DFT results

| Formula | Symmetry | Theory | Remark | Result |
|---|---|---|---|---|
| orthorhombic intermetallic ZrPdAu2 | Pmmn | r²SCAN | - | unscreened plasma energy of the conduction electrons 4.14 eV; lowest of the three principal unscreened plasma energies 3.22 eV; lowest plasmon energy 10.68 eV; solar absorptivity of the opaque material 46 %; light transmittance τv of a 10 nm layer 30 %; hyperbolic bandwidth 0.00 eV |
| triclinic C12H20N4O12P4 | P-1 | r2SCAN+rVV10 | - | stiffness matrix element C24 -0.7 GPa; stiffness matrix element C25 0.0 GPa; stiffness matrix element C26 1.5 GPa; stiffness matrix element C34 -8.5 GPa; stiffness matrix element C35 8.7 GPa; stiffness matrix element C36 -0.5 GPa |
| tetragonal intermetallic Y3Ru2Pd | P4/mmm | r²SCAN | - | Y 4d orbital occupancy per atom 2.0; DOS-weighted average of E − EF over occupied Y 4d states -1.97 eV; Ru 4d orbital occupancy per atom 7.5; DOS-weighted average of E − EF over occupied Ru 4d states -1.53 eV; Pd 4d orbital occupancy per atom 9.3; DOS-weighted average of E − EF over occupied Pd 4d states -3.27 eV |
| monoclinic Tl3DyY2Se6 (thallium dysprosium yttrium selenide) | C2/m | r2SCAN+rVV10 | - | energy separation ΔE to the next valence band 1.02 eV |
| Sc4CoIr2Zn | R-3m | r²SCAN | metallic, and in good metals electrons carry most of the heat | B/G ratio 2.23; longitudinal elastic wave velocity (vl) 4.95 km/s; transverse sound velocity 2.62 km/s; vm 2.93 km/s; Debye temperature TD 340 K; theoretical minimum κL 0.86 W m-1 K-1 |
| trigonal NaLi2YAs2 (sodium lithium yttrium arsenide) | P-3m1 | r²SCAN | - | E_hull 7 meV atom⁻¹; cohesive energy 3.44 eV atom⁻¹; density 4.02 g cm⁻³ |
| tetragonal intermetallic Sc2InAl2 | P4/mbm | r²SCAN | - | imaginary part of the interband dielectric function at 3 eV 16; imaginary part of the interband dielectric function at 5 eV 10 |
| ZnV3O8 | P21/m | r2SCAN+U shifted to the HSE06 gap | - | calculated energy difference ΔE (absorption onset minus band gap) 0.01 eV; photon energy at which the direct absorption coefficient reaches 10 μm⁻¹ 2.86 eV; α at 589 nm (direct transitions only) 0.00 per μm; ideal solar cell efficiency for a 0.5 μm thick absorber with direct absorption only 19.5 % |
| tetragonal La2Ni3RhGe4 (lanthanum nickel rhodium germanide) | P-4m2 | r²SCAN | - | net magnetization 0.043 T; spin polarisation at the Fermi level 12 % |
| tetragonal Tl4Cd3F10 (thallium cadmium fluoride) | I4/mmm | r2SCAN shifted to the HSE06 gap | - | ordinary refractive index at 589 nm 1.81; RI at 589 nm (along c) 1.82 |
| tetragonal Pb2B2S5 | P41212 | r2SCAN+SOC | - | spin splitting of the valence band 10 meV; valence-band spin-splitting coefficient α 0.11 eV Å; SOC-induced conduction-band spin splitting 64 meV; spin-splitting strength α in the conduction band 0.28 eV Å |
| orthorhombic intermetallic La2ZnIn3 | Pmm2 | r²SCAN | - | worst-axis resistivity scaling figure of merit ρ0 × λ 32.4 ×10⁻¹⁶ Ω m² |